Computed values

crystal & space group & system & method & calculated energy band gap [eV] \\
\hline
Pb2CdZnSe4 & Pm & 0.5 GPa & r²SCAN & 1.3 \\
Nb3AlN2 & P6_3/mmc & -3% equibiaxial strain in (0001), other strain components zero & SCAN+rVV10 & 0.0 \\
Zn2SnGeAs4 & Ama2 & - & r²SCAN & 0.0 \\
Mg2Cd3S4Te & R3m & - & HSE06 & 1.3 \\